Simulation summary

We ran LDA on a neutral Sb-on-Te antisite defect (Sb<sub>Te</sub>) (next to 3 Ga) in GaGe<sub>2</sub>SbTe<sub>5</sub> (P3m1, No. 156) (supercell size: 36 atoms) and found that its density of states within about 0.4 eV of the Fermi level is 0.251 states/eV per atom.

We ran r2SCAN on Fe substituting for Al (site 4 of 4) in Al4P3Sb (R3m) (1 in 16) and found that its density of states within about 0.4 eV of the Fermi level is 0.125 states/eV per atom, its spin polarisation near the Fermi level is -59.13 %, its net spin moment of the cell is 4.451 μB and its largest spin moment on one atom is 3.413 μB.

We ran PBEsol on AgZn<sub>3</sub> (Imm2, No. 44) and found that its density of states within about 0.4 eV of the Fermi level is 0.215 states/eV per atom, its Drude plasma energy (mean over directions) is 8.807 eV and its resistivity times mean free path, ρλ (mean over directions) is 9.172 10⁻¹⁶ Ω m².

When AsFe<sub>6</sub>P<sub>2</sub> (P-6, No. 174) is calculated with revPBE, the density of states within about 0.4 eV of the Fermi level is 0.944 states/eV per atom, the spin polarisation near the Fermi level is -65.92 % and the largest spin moment on one atom is 2.182 μB.

We ran PBE on a Ta atom occupying a Zr lattice site (Ta<sub>Zr</sub>) (next to 6 N) in C<sub>2</sub>Hf<sub>3</sub>N<sub>3</sub>Zr<sub>2</sub> (R3m, No. 160) (25% Ta-doped) and found that its density of states within about 0.4 eV of the Fermi level is 0.249 states/eV per atom.

We ran LDA on GaCCl (P-3m1) and found that its density of states within about 0.4 eV of the Fermi level is 0.129 states/eV per atom.

We ran r²SCAN+rVV10 on an Al atom occupying a Sn lattice site (Al<sub>Sn</sub>) in SiSn (R-3m, No. 166) (25% Al-doped) and found that its density of states within about 0.4 eV of the Fermi level is 0.201 states/eV per atom.

When a 2D form of NbPtS<sub>6</sub>Sn is calculated with PBEsol, the density of states within about 0.4 eV of the Fermi level is 0.335 states/eV per atom.

When a neutral Cd vacancy defect (Vac<sub>Cd</sub>) in Ag<sub>3</sub>Cd (P6<sub>3</sub>/mmc, No. 194) (supercell size: 24 atoms) is calculated with PBEsol (remark: doubtful), the density of states within about 0.4 eV of the Fermi level is 0.306 states/eV per atom.

When Nb2Si3C5 (R3m) is calculated with PBEsol, the density of states within about 0.4 eV of the Fermi level is 0.353 states/eV per atom.

We ran LDA on neutral B at an interstitial site (B<sub>i</sub>) in cubic NZr (supercell size: 32 atoms) and found that its density of states within about 0.4 eV of the Fermi level is 0.285 states/eV per atom.

When a neutral W-on-Nb antisite defect (W<sub>Nb</sub>) in Nb<sub>2</sub>W<sub>3</sub> (I4/mmm, No. 139) (supercell size: 25 atoms) is calculated with rev-vdW-DF2, the density of states within about 0.4 eV of the Fermi level is 0.517 states/eV per atom.

We ran PBE on CdPbTe<sub>2</sub> (R-3m, No. 166) (remark: doubtful) and found that its density of states within about 0.4 eV of the Fermi level is 0.152 states/eV per atom.

We ran r2SCAN on a 2D form of MoS<sub>4</sub>V and found that its density of states within about 0.4 eV of the Fermi level is 0.445 states/eV per atom.

We ran GFN1-xTB (tight binding) on a neutral C-on-Si antisite defect (C<sub>Si</sub>) (next to 1 C) in C<sub>2</sub>Si<sub>3</sub> (R-3m, No. 166) (supercell size: 40 atoms) and found that its density of states within about 0.4 eV of the Fermi level is 0.119 states/eV per atom.

We ran LDA on HfN<sub>4</sub>Nb<sub>2</sub>Ta (Pmm2, No. 25) and found that its density of states within about 0.4 eV of the Fermi level is 0.300 states/eV per atom.